r2SCAN+D3(BJ) run on TiAs2O6F2 (P-3) finished: lowest zone-center optical phonon frequency (negative if imaginary) = 97.32 cm^-1
DFT-PBEsol run on SnTiSi2O7 (C2), using the SnZrSi2O7 cell parameters finished: lowest zone-center optical phonon frequency (negative if imaginary) = -41.63 cm^-1, orientationally averaged electronic relative permittivity εr,∞ = 5.190, mean long-wavelength refractive index = 2.278
SOGGA11 run on Cs2ScAlTe4 (C2) (remark: doubtful: it relaxed to a cell whose proportions differ from the given one's by over 8%) finished: lowest zone-center optical phonon frequency (negative if imaginary) = 16.49 cm^-1, orientationally averaged electronic relative permittivity εr,∞ = 3.315, mean long-wavelength refractive index = 1.821
DFT-PBEsol run on ZnTa2O6 (P42/mnm), +1.5% uniaxial strain along [001] finished: lowest zone-center optical phonon frequency (negative if imaginary) = 33.34 cm^-1, orientationally averaged electronic relative permittivity εr,∞ = 5.679, mean long-wavelength refractive index = 2.383, double refraction (ne − no) = 0.087